The reaction Si-H* + BuSH → Si-SBu* + H2 (BuSH = butanethiol) on hydrogen-terminated silicon (110) surface with one H atom on each topmost Si (slab cell with a surface area of 1.25 nm²) was studied in r2SCAN+rVV10 (remark: this method missed its lab check on barriers), where its activation barrier (from the adsorbed state) equals 1.78 eV and its transition-state energy (relative to the separated reactants) equals 1.40 eV.
Within r2SCAN+rVV10, the reaction O-SiH2(NHtBu)* + H2O → O-SiH2(OH)* + tBuNH2 (co-reactant's ligand exchange; following O-H* + SiH2(NHtBu)2 → O-SiH2(NHtBu)* + tBuNH2; the grafted Si is bonded to one O of the surface) on hydroxylated (101) surface of α-cristobalite SiO2, 4.9 OH nm⁻², all single silanols (lateral cell area of 1.63 nm²) (remark: this method missed its lab check on barriers; the saddle covers only part of the step) is found to have an activation barrier (from the adsorbed state) of 0.52 eV, a transition-state energy (relative to the separated reactants) of -0.25 eV, a reverse barrier (from the adsorbed products) of 0.99 eV and an overall barrier (largest rise from any state to a later one, desorption included) of 0.89 eV.